With MS2, we obtain for LaAgSb2 (P4/nmm) a volume of 25.9 Å³ per atom.